Computed values

## interstitial H near the interface of SiO2 on Si0.75Ge0.25(110) strained to Si, 0.6 Å into the Si0.75Ge0.25 from interface 2, bonded to 2 Si at charge +1, bonded to 1 Si at charge -1
HSE06 results
remark: one site in one model; this method missed its lab check
effective correlation energy U (negative for negative-U behavior), charge state 0: -0.30 eV

## tetragonal (P42/nmc) Hf0.5Zr0.5O2 with Si on 6.25% of the cation sites, clamped to the polar phase's (001) plane at -3% biaxial strain, in its own lowest orientation, one quasi-random Hf15Zr15Si2O64 cell
r²SCAN results
remark: not checked against measurements; the tetragonal cell is distorted, and is tetragonal only on average
mean optical dielectric constant: 4.74